Crystal; Method; Remark; Bond dissociation energy at 0 K [eV]
reaction Mo(CO)₂(PF₃)(g) → Mo(CO)(PF₃)(g) + CO(g); r2SCAN-D4//ωB97X-D3(BJ); "not checked against measurements; a ground state's spin is unsure"; 2.90